DFT results

DFT-PBEsol predicts that cobalt cyanamide in P63/mmc, hexagonal has an average volume per atom of 8.5 Å^3/atom. PET-OMAD-S (machine-learned potential) gives Cd3Zn5S4Se4 in P3m1, trigonal (under 4 GPa) an average volume per atom of 21.5 Å^3/atom. DFT-PBEsol predicts that Ir2Si in I4/mmm, tetragonal (constrained to the Pt2Si lattice) has a stiffness matrix element C13 of 140.3 GPa, a stiffness matrix element C33 of 300.8 GPa, a stiffness matrix element C44 of 45.76 GPa and a VRH Poisson's ratio of 0.382. optB88-vdW gives AuNi2InSn4 in P-3m1, trigonal an electronic DOS in a window of about ±0.2 eV centered on the Fermi energy of 0.423 states/eV per atom. PET-MAD-S 1.6 (machine-learned potential) gives ScTa2In3 in Cmmm, orthorhombic a formation energy from the elements of -0.04 eV atom⁻¹. DFT-HSE06 gives CdSnCl6 in R-3, rhombohedral (remark: doubtful: it includes the strain energy of another functional's geometry) a formation energy from the elements of -1.00 eV atom⁻¹. OFR2 predicts that MnAl6Ge2 in P-62m, hexagonal (constrained to the MnAl6Si2 lattice) has an electronic DOS in a window of about ±0.2 eV centered on the Fermi energy of 0.302 states/eV per atom. SCAN+rVV10 gives TaCo in P4/nmm, tetragonal (constrained to the TaRh lattice) a net spin moment of 0.70 μ_B/atom.